First-principles data

In the lab, Fe (Im-3m) shows a mean surface energy of 2.1 J/m² (generally measured just below the melting point). DFT (LDA) gives the (0001) surface of hcp Fe (space group P63/mmc) (5.7 Å film) (remark: doubtful) a surface energy of 3.47 J m⁻².